Calculated properties

Formula  Symmetry  System  Theory  Density of states within about 0.4 eV of the Fermi energy [states/eV per atom]
Ni6In2SnSb  P-6m2  neutral Sb-on-In antisite, 30-atom cell  DFT-HSE06  0.364